{"compound": "tetragonal Cu2CoCaO4", "space_group": "P4/mmm", "method": "HSE06 hybrid DFT", "remark": "doubtful: the cells may be in different spin or electronic states, so their differences needn't come from the stated change", "calculated band gap Eg [eV]": 0.50}
{"compound": "BiAuOSe", "space_group": "Cmme", "system": "on the lattice of YAuOSe", "method": "DFT (PBEsol)", "mean density of states in a window of roughly ±0.2 eV centred on EF [states/eV per atom]": 0.034}